At the LAK on r2SCAN geometries level, an O atom (of a hydroxyl; neighbours Ga at 1.89 Å (which has 4 O), Zn at 2.06 Å (4 O); H at 0.965 Å; 0.97 Å from the defect) at interstitial H (charge +1; as a hydroxyl; nearest metals Ga at 2.4 Å, Zn at 2.6 Å, Zn at 2.7 Å, Zn at 2.8 Å and Ga at 3.2 Å) in amorphous In-Ga-Zn-O (In:Ga:Zn = 1:3:6) (remark: such values missed their lab check; a learned potential made the glass) shows a ¹⁷O QCC (C_Q) of -7.40 MHz and a quadrupole asymmetry parameter η of 0.70.
At the r²SCAN level, a Ge substitutional on P in zinc-blende indium(III) phosphide (most stable geometry for each charge state) shows an algebraically smallest eigenvalue of P_ij, the elastic dipole tensor, in the 0 charge state (positive if the crystal expands) of -0.7 eV, a P_2 (q = 0), elastic dipole tensor eigenvalue with P_1 ≤ P_2 ≤ P_3 (positive for expansion) of 4.7 eV and an elastic dipole tensor, max. principal value (q = 0, > 0 for expansion) of 4.7 eV.